DFT results

| formula | space group | system | functional | remark | result | measured |
|---|---|---|---|---|---|---|
| Nb5CrGa2 | P-4m2 | - | PET-OMat-S (machine-learned potential) | - | G_VRH 46.72 GPa; Hill-averaged Young's modulus 126.4 GPa; max. Γ phonon freq. (computed cell) 230.7 cm-1; E_mix (ref. Cr3Ga and Nb3Ga, both Pm-3n) 37.05 meV/atom | - |
| TiNbB2 | Amm2 | - | LAK | - | density of states within about 0.4 eV of the Fermi energy 0.358 states/eV per atom | - |
| 1H-CaAlSi(11-20) slab | P-6m2 | film 8.4 angstroms in thickness | DFT-r2SCAN | - | E_vac − E_F 4.2 eV | - |
| fcc Ir | Fm-3m | - | PET-OMAD-S (machine-learned potential) | - | aggregate compressional wave velocity V_P 5.675 km s⁻¹; transverse acoustic velocity v_T in polycrystalline form 3.382 km s⁻¹; Debye temperature derived from elastic moduli 462.1 K | longitudinal speed of sound 5380 m/s, or 5.38 km/s (fcc, 293 K), transverse speed of sound 3042 m/s, or 3.042 km/s (polycrystal, 293 K), Debye temperature 425 K (A1) |
| HfSn2S6 | C2/m | - | PBE+D3(BJ) | - | reciprocal of the direction-averaged inverse hole effective mass 0.546 mₑ | - |
| Ni6AsP2 | P-6 | - | MACE-MPA-0 (machine-learned potential) | - | G_VRH 41.96 GPa; Hill-averaged Young's modulus 116.5 GPa; max. Γ phonon freq. (computed cell) 390.6 cm-1; E_mix (ref. Ni2P and Ni2As, both P-62m) -18.27 meV/atom; ν_VRH 0.389; aggregate compressional wave velocity V_P 5.429 km s⁻¹ | - |
| TaMoS2Se2 | P-6m2 | Sb incorporated on the S sublattice (Sb_S), at a (0001) biaxial strain of -3% (ordered structure's axes), site fraction 1/8 | rev-vdW-DF2 | - | substitution energy 2.6 eV | - |
| Pt2NiCd(010) slab | C2/m | film 5.5 angstroms in thickness | DFT-r2SCAN | - | density of states within about 0.2 eV of the Fermi energy 1.532 states/eV per atom | - |
| PtCoOSe | R3m | - | SevenNet-l3i5 (machine-learned potential) | - | lowest zone-center optical phonon frequency (negative if imaginary) 46.18 cm-1 | - |
| LaY(11-20) slab | R3m | film 3.7 angstroms in thickness | DFT-PBE | - | E_vac − E_F 2.7 eV | - |
| Hf2CrN3(10-10) slab | P-3m1 | film 5.5 angstroms in thickness | DFT-PBE | - | density of states within about 0.2 eV of the Fermi energy 0.386 states/eV per atom; spin polarization ratio near the Fermi energy 30.38 %; largest local magnetic moment (spin contribution) 0.978 μB | - |
| Mn3Ge | Pm-3m | (111) surface, 8.3 Å film | DFT-PBEsol | - | calculated energy band gap 0.0 eV | bulk Mn3Ge (phase not stated): band gap 0 eV (a metal, no gap) |
| Y3Sc2Al2N7 | R3m | S incorporated on the N sublattice (S_N) (site 2 of 7), substituted fraction x = 1/21 | DFT-PBE | doubtful | substitution energy 0.0 eV | - |
| TiTa2N3 | I4/mmm | (001) surface, 13.0 Å film | PET-OMAD-S (machine-learned potential) | - | surface energy per unit area 0.9 J/m^2 | - |
| Ge2N2O | Cc | - | HSE06@PBE | - | calculated smallest direct gap 4.322 eV | - |
| ordered Zr0.5Ti0.5O2(100) slab | I-4m2 | film 5.8 angstroms in thickness | HSEsol | - | EA 3.6 eV | - |
| α-Si3N4 | - | neutral N vacancy (V_N) (site 4 of 4), nitrogen-rich, 28 atoms/cell | DFT-PBE | - | E_f 5.7 eV | - |
| BN | P-6m2 | neutral N vacancy (V_N) (site 1 of 2), 36 atoms per supercell | rev-vdW-DF2 | - | net magnetic moment of the simulation cell (spin only) 0.968 μB; largest local magnetic moment (spin contribution) 0.090 μB | - |
| hcp Ru | P63/mmc | (10-10) surface, 11.6 Å film | DFT (LDA) | - | density of states within about 0.2 eV of the Fermi energy 1.111 states/eV per atom | - |
| ScGa2AlN4 | P-42m | Pb substituting for Ga, 1 in 8 | DFT-PBE | - | net magnetic moment of the simulation cell (spin only) 0.926 μB; largest local magnetic moment (spin contribution) 0.120 μB | - |
| ordered Si0.5Sn0.25Ge0.25 | Cm | - | DFT-PBE | doubtful: it includes the strain energy of another functional's geometry | E_mix (ref. SiSn and SiGe, both P63mc) 14.93 meV/atom | - |
| YNbO4 | P21 | (100) surface, 15.3 Å film | vdW-DF-C09 | - | EA 4.2 eV | - |
| InGa3As2P2 | Pm | neutral Ga-on-In antisite (next to 4 As), 32-atom cell | DFT-PBEsol | - | mean outward relaxation of the nearest neighbours around the defect -0.136 Å; largest host-atom relaxation distance 0.156 Å | - |
| Al3NP2 | C222 | O incorporated on the N sublattice (O_N), substituted fraction x = 1/4 | DFT-r2SCAN | doubtful: it includes the strain energy of another functional's geometry | substitution energy -1.1 eV | - |
| TaAl(11-20) slab | P-6m2 | film 8.8 angstroms in thickness | DFT-PBE | - | ⟨d_NN⟩ 2.780 Å; slab thickness between the outermost nuclei 7.046 Å; smallest interatomic separation 2.745 Å | - |
| L12 Pd3Au(111) slab | Pm-3m | film 4.5 angstroms in thickness | DFT-PBEsol | - | density of states within about 0.2 eV of the Fermi energy 1.648 states/eV per atom | - |
| Sn2Si3CGe4 | Imm2 | Al substituting for Si (site 3 of 3), 1 in 9 | MACE-MPA-0 (machine-learned potential) | - | substitution energy 0.0 eV | - |
| FeCo2Si6 | P-3m1 | (10-10) surface, 6.5 Å film | PET-OMat-S (machine-learned potential) | - | surface energy per unit area 1.7 J/m^2 | - |
| NbSSe | - | P incorporated on the Se sublattice (P_Se) in a sheet, 25% P-doped | SCAN | doubtful | E_vac − E_F 6.2 eV | - |
| Ag5HgSn2 | Pm | In incorporated on the Sn sublattice (In_Sn) (site 1 of 2), substituted fraction x = 1/8 | DFT (LDA) | doubtful: it includes the strain energy of another functional's geometry | substitution energy -0.4 eV | - |
| Ni | Im-3m | - | MEAM (force field) | - | elastic tensor component C11 91.27 GPa; elastic tensor component C12 226.8 GPa; elastic tensor component C44 158.6 GPa | - |
| BaTe | - | film with its surfaces parallel to the (110) planes, approximately 10 Å thick, with Pb on the outermost Ba sites | PBE0@PBE | - | calculated energy band gap 1.9 eV | - |